DFT results

Magnesium replacing germanium (Mg_Ge) in hexagonal Mn₃Ge [P6₃/mmc, No. 194] (1 in 6) was studied in DFT (r2SCAN), where its substitution energy E_sub equals 1.58 eV.
Within hybrid DFT (HSE06), aluminum replacing germanium (Al_Ge) (8-fold site) in Pd₂₅Ge₉ [P3̄, No. 147] (1 in 9) (remark: doubtful: it includes the strain energy of another functional's geometry) is found to have a substitution energy E_sub of -0.63 eV.
Sulfur replacing oxygen (S_O) in anti-Ruddlesden–Popper Ca₄Bi₂O (1 in 5) was studied in DFT (r2SCAN) (remark: doubtful), where its substitution energy E_sub equals 2.19 eV.
Indium replacing manganese (In_Mn) in K₂MnCl₄Br₂ [I4/mmm, No. 139] (1 in 4) was studied in DFT (r2SCAN), where its substitution energy E_sub equals 1.01 eV.
Ge substituting for N (next to 3 Zr) in Zr3Si3N8 [R3] (1 in 16) was studied in DFT-PBEsol, where its substitution energy E_sub equals 6.36 eV.
Within DFT (LDA), boron replacing silicon (B_Si) (site 3 of 3) in Si₅GeSn₄ [I4̄m2, No. 119] (1 in 15) (remark: doubtful: it includes the strain energy of another functional's geometry) is found to have a substitution energy E_sub of 1.20 eV.
Gold replacing titanium (Au_Ti) in Cr3Si-type Ti₃Pt (1 in 24) was studied in DFT-PBEsol, where its substitution energy E_sub equals -0.19 eV.
Selenium replacing tellurium (Se_Te) in La₅InTe₄ [I4/m, No. 87] (1 in 16) was studied in r²SCAN+SOC (remark: doubtful: it includes the strain energy of another functional's geometry), where its substitution energy E_sub equals -0.65 eV.
Within hybrid DFT (HSE06), bromine replacing tellurium (Br_Te) in Cu₃NiTe₄ [P4̄3m, No. 215] (1 in 16) (remark: doubtful: the cells may differ in a second way, such as a distortion that only some of them made, so their differences needn't come from the stated change) is found to have a substitution energy E_sub of -1.18 eV.
Magnesium replacing cobalt (Mg_Co) in Co₂HfSi₂ [I4/mmm, No. 139] (1 in 10) was studied in hybrid DFT (HSE06), where its substitution energy E_sub equals 2.44 eV.
Thallium replacing lead (Tl_Pb) in CsPbCl₂Br [Cmmm, No. 65] (1 in 6) was studied in DFT (r2SCAN), where its substitution energy E_sub equals 1.39 eV.
Silicon replacing phosphorus (Si_P) in PNO [P3₂, No. 145] (1 in 18) was studied in SevenNet-0+D3(BJ) (machine-learned potential), where its substitution energy E_sub equals -0.71 eV.
Within SCAN+rVV10, Sn substituting for Al (site 1 of 2) in Ga2AlP3 [Pm] (1 in 4) (remark: doubtful: it includes the strain energy of another functional's geometry) is found to have a substitution energy E_sub of 2.58 eV.
Tantalum replacing molybdenum (Ta_Mo) in W₇Mo [R3̄m, No. 166] (1 in 4) was studied in DFT-PBEsol (remark: doubtful), where its substitution energy E_sub equals -0.50 eV.
Within hybrid DFT (HSE06), boron replacing aluminum (B_Al) (site 2 of 4) in In₃GaAl₄P₈ [P3m1, No. 156] (1 in 12) is found to have a substitution energy E_sub of 2.37 eV.
Germanium replacing phosphorus (Ge_P) in AlB₄N₃P₂ [Imm2, No. 44] (1 in 10) was studied in PET-MAD-S 1.6 (machine-learned potential), where its substitution energy E_sub equals 3.49 eV.